Computed values

nickel monoxide (100) (Fm-3m) by the study of adsorption in HSE06+D4 (starting from r2SCAN's structures) => adsorption energy of O by HSE06+D4 3.80 eV, adsorption energy of OH by HSE06+D4 1.83 eV, adsorption energy of O less that of OH by HSE06+D4 1.97 eV
RuSSe (100) (P2_13) by the study of adsorption in HSE06+D4 (starting from r2SCAN's structures) => adsorption energy of O by HSE06+D4 1.44 eV, adsorption energy of S by HSE06+D4 0.45 eV, adsorption energy of O less that of S by HSE06+D4 0.99 eV
La3Ga14Pb2 (I4/mmm), (001) surface by the study of adsorption in HSE06+D4 (starting from r2SCAN's structures) => adsorption energy of O by HSE06+D4 0.81 eV
CuZn2InSe4 (I-42m), (102) surface by the study of adsorption in HSE06+D4 (starting from r2SCAN's structures) => adsorption energy of O by HSE06+D4 2.36 eV, adsorption energy of S by HSE06+D4 0.65 eV, adsorption energy of O less that of S by HSE06+D4 1.71 eV
Ba2C3 (001) (C2/m) by the study of adsorption in HSE06+D4 (starting from r2SCAN's structures) => adsorption energy of O by HSE06+D4 0.01 eV, adsorption energy of S by HSE06+D4 -1.78 eV, adsorption energy of O less that of S by HSE06+D4 1.79 eV
C2Cd4V3 (0001) (R-3m) by the study of adsorption in HSE06+D4 (starting from r2SCAN's structures) => adsorption energy of O by HSE06+D4 1.67 eV
C9Mg4Mo6Ta6Zn2 (001) (C2/m) by the study of adsorption in HSE06+D4 (starting from r2SCAN's structures) => adsorption energy of O by HSE06+D4 -1.05 eV
BaHgSe2 (Pmc21), (120) surface by the study of adsorption in HSE06+D4 (starting from r2SCAN+rVV10's structures) => adsorption energy of O by HSE06+D4 1.61 eV, adsorption energy of S by HSE06+D4 0.25 eV, adsorption energy of O less that of S by HSE06+D4 1.36 eV
Cd3ZnTe4 (I-42m), (102) surface by the study of adsorption in HSE06+D4 (starting from r2SCAN+rVV10's structures) => adsorption energy of O by HSE06+D4 2.01 eV, adsorption energy of S by HSE06+D4 0.57 eV, adsorption energy of O less that of S by HSE06+D4 1.44 eV
chalcopyrite As2MnSn (101) by the study of adsorption in HSE06+D4 (starting from r2SCAN's structures) => adsorption energy of O by HSE06+D4 0.55 eV, adsorption energy of CO by HSE06+D4 -0.49 eV, adsorption energy of O less that of CO by HSE06+D4 1.04 eV
Ca3SiSnSr (0001) (R-3m) by the study of adsorption in HSE06+D4 (starting from r2SCAN's structures) => adsorption energy of O by HSE06+D4 -0.21 eV, adsorption energy of S by HSE06+D4 -1.88 eV, adsorption energy of O less that of S by HSE06+D4 1.67 eV
B16Hg2Mo2Ta5Ti2 (0001) (R-3m) by the study of adsorption in HSE06+D4 (starting from r2SCAN's structures) => adsorption energy of O by HSE06+D4 2.41 eV
Ga6La (201) (P4/nbm) by the study of adsorption in HSE06+D4 (starting from r2SCAN's structures) => adsorption energy of O by HSE06+D4 -0.64 eV